Computed values

We ran SG4 on the (100) surface of PdAu2Al6 (space group Immm) (6.3 Å film) and found that its theoretical E_gap is 0.0 eV.
We ran HSE12s on the (100) surface of In3Al2N2P3 (space group Imm2) (5.6 Å film) and found that its theoretical E_gap is 1.1 eV.